Si(100) (2×1) reconstructed surface with every dimer atom capped by one H, reaction PCl3 → PCl2* + Cl* (opening one of the surface's Si-Si bonds), lateral cell area: 1.18 nm² by ωB97M-V//r2SCAN+rVV10 (remark: r2SCAN+rVV10 missed its lab check on barriers) → activation energy Ea referenced to the adsorbed state 1.76 eV, transition-state level, with the zero of energy at the separated reactants 1.37 eV
methylated amorphous SiO2 (a model of SiOCH), with 2.8 Si-CH3 and 1.4 OH per nm², reaction O-H* + Mo(PhEt)2 → O-Mo(PhEt)(PhEt·H)* (Mo(PhEt)2 = bis(ethylbenzene)molybdenum), 1.45 nm² cell by ωB97M-V//r2SCAN+rVV10 (remark: r2SCAN+rVV10 missed its lab check on barriers; a lower path may exist; one patch of a glass that a learned potential made; the saddle may be that of another motion; the slab may have a lower form) → activation energy Ea referenced to the adsorbed state 1.72 eV, transition-state level, with the zero of energy at the separated reactants 0.73 eV
NH2/NH-terminated amorphous Si3N4 (4.3 NH2/nm², 4.3 NH/nm²), reaction N-H* + Si2Cl6 → N-SiCl3* + SiHCl3, lateral cell area: 1.16 nm² by HSE06-D3(BJ)//r2SCAN+rVV10 (remark: r2SCAN+rVV10 missed its lab check on barriers; a higher saddle may lie on the way; includes a surface proton's move; its edge-sharing tetrahedra may be unusually reactive; one patch of a glass that a learned potential made; the slab has a lower form) → activation energy Ea referenced to the adsorbed state 0.88 eV
Si0.5Ge0.5(100)-(2×1):H (1 H per dimer atom), reaction Si-H* + Si2H6 → Si-SiH2(SiH3)* + H2, lateral cell area: 1.22 nm² by r2SCAN+rVV10 (remark: this method missed its lab check on barriers; one random arrangement of the alloy; other bonds change too) → activation energy Ea referenced to the adsorbed state 2.24 eV, transition-state level, with the zero of energy at the separated reactants 1.88 eV
bare (-111) surface of monoclinic HfO2, etch step *Hf + *OH + HCl(g) → *Hf-Cl + H2O(g) (HCl turning OH into H2O; once the site has reacted with 1 HCl), lateral cell area of 1.31 nm² by rev-vdW-DF2//r2SCAN+rVV10 (remark: not checked against measurements; a barrierless path may exist) → activation energy Ea, referenced to the adsorbed state 0.12 eV, relative energy of the transition state, with the separated reactants as zero -0.33 eV, reverse barrier height referenced to the adsorbed products 0.40 eV